First-principles data

| Crystal | Space group | Functional | V/N [Å3/atom] |
|---|---|---|---|
| Au$_2$SrBa | P4/mmm, No. 123 | LAK | 32.2 |